Computed values

Formula & Symmetry & Case & Method & Density of electronic states g(E) within roughly 0.4 eV on either side of the Fermi level [states/eV per atom] \\
\hline
Fe$_4$TaY & #187 & ISPIN = 1 & r²SCAN & 1.520 \\